Zr2PtNi2 (P4/mbm), (100) surface, 10.3 Å film by MACE-MPA-0 (machine-learned potential) -> surface energy per unit area 1.84 J/m2
Ag5Sn (010) (C2/m), 8.8-Å-thick slab by r²SCAN -> surface energy per unit area 0.92 J/m2
Fe13Ge3 (Pm-3m), Pt substituting for Fe (site 1 of 4), 1 in 26 by GGA-PBEsol -> substitution energy E_sub 0.52 eV
YAgSSe (100) (P21), 12.5-Å-thick slab by optPBE-vdW -> EA 3.96 eV
Cs2MgMnCl6 (I4/mmm), Br at the Cl position (BrCl), on 1 of 18 sublattice sites by HSE12 -> computed maximum gap around the Fermi energy 5.083 eV, computed occupied-unoccupied gap 5.083 eV, total spin magnetic moment of the cell 15 Bohr magnetons, maximum spin magnetic moment on a single atom 4.670 Bohr magnetons
Ag2FeSnS4 (Fmm2), Al at the Sn position (AlSn), on 1 of 4 sublattice sites by GGA-PBEsol (remark: doubtful) -> total spin magnetic moment of the cell 0.088 Bohr magnetons, maximum spin magnetic moment on a single atom 3.156 Bohr magnetons
Pb6Se5 (010) (C2/m), 6.3-Å-thick slab by HSE (remark: doubtful: this k-mesh is coarse for a metal) -> EA 4.76 eV
PbGeSi16C2 (Cm) by GFN1-xTB (tight binding) (remark: doubtful: it includes the strain energy of another functional's geometry) -> GeSi8C–PbSi8C mixing energy (R3m endmembers as reference) -20.66 meV/atom
MnPt7Ge2Bi2 (I4/mmm), neutral Mn-on-Ge antisite (MnGe), 24-atom supercell, referenced to the pure elements by MACE-MPA-0 (machine-learned potential) -> defect formation energy 1.59 eV
TaW4Mo3 (Pmmm), Re at the Mo position (ReMo) (site 1 of 2), on 1 of 12 sublattice sites by r²SCAN -> electronic density of states near the Fermi level (within about 0.4 eV) 0.425 states/eV per atom
Mn2VB4 (P1) by r²SCAN -> V/N 8.3 Å^3/atom
LiSrZnF6 (11-20) (P312), 7.7-Å-thick slab by DFT-LDA -> workfunction 8.90 eV
Cu3VS2Te2 (Cmm2) by r²SCAN -> electron band mass 1.42 m_0
CdZn4O5 (100) (I-4), 11.0-Å-thick slab by r²SCAN -> ionisation energy 6.05 eV
Ag2CdSiSe2Te2 (110) (Fmm2), 9.1-Å-thick slab by DFT-LDA -> EA 4.47 eV
orthorhombic MnCoGe (010), 7.4-Å-thick slab by HSE -> workfunction 4.63 eV